## C–H activation step C5H6(a) → C5H5(a) + H(a) on ruthenium (10-15)
harmonic transition-state theory on RPBE//rev-vdW-DF2 results
log10(kf/s⁻¹) at 200 °C: 7.7
log10(kf/s⁻¹) at 300 °C: 8.6
log10(kf/s⁻¹) at 400 °C: 9.3
lg(k_rev/s⁻¹) at 300 °C, site-normalised, unit coverages: 5.1
log10 of the reactive sticking coefficient at 300 °C: 0.0

## the reaction Zn(hfac)* → Zn* + hfac* on Ir(111), hfac: hexafluoroacetylacetonate
harmonic transition-state theory on RPBE//rev-vdW-DF2 results
log10(kf/s⁻¹) at 200 °C: 4.5
log10(kf/s⁻¹) at 300 °C: 5.8
log10(kf/s⁻¹) at 400 °C: 6.7
lg(k_rev/s⁻¹) at 300 °C, site-normalised, unit coverages: 11.5

## the reaction N2H4* → 2 NH2* on Rh(111)
harmonic transition-state theory on rev-vdW-DF2 results
remark: this method missed its lab check on barriers
log10(kf/s⁻¹) at 200 °C: 9.8
log10(kf/s⁻¹) at 300 °C: 10.4
log10(kf/s⁻¹) at 400 °C: 10.8
lg(k_rev/s⁻¹) at 300 °C, site-normalised, unit coverages: -1.4
log10 of the reactive sticking coefficient at 300 °C: 0.0

## CCCCC* decomposition to CCC* + C2* on an Al-terminated γ-TiAl(110) slab
harmonic transition-state theory on rev-vdW-DF2 results
remark: this method missed its lab check on barriers; the saddle has no imaginary mode on a rigid slab; the barrier may be too low, as DFT didn't follow the whole path
log10(kf/s⁻¹) at 200 °C: -0.5
log10(kf/s⁻¹) at 300 °C: 2.0
log10(kf/s⁻¹) at 400 °C: 3.7
lg(k_rev/s⁻¹) at 300 °C, site-normalised, unit coverages: 2.7